Crystal, Space group, System, Method, Absorption edge at α = 10 μm⁻¹ [eV], Reflectance (589 nm) [%], Real part of the complex refractive index at 589 nm, Extinction coefficient κ (λ = 589 nm), Real part of the complex refractive index at 193 nm, Extinction coefficient κ (λ = 193 nm)
Sr2HfTiO6, P4/mmm, at 10 GPa, evGW@r2SCAN, 6.083, 10.90, 1.986, 0.000, 2.574, 0.328
cubic Pb3ZnS4 (lead zinc sulfide), "P-43m, cubic", on the lattice of Pb3ZnSe4, DFT-r2SCAN, 2.130, 28.36, 3.213, 0.437, 1.247, 1.433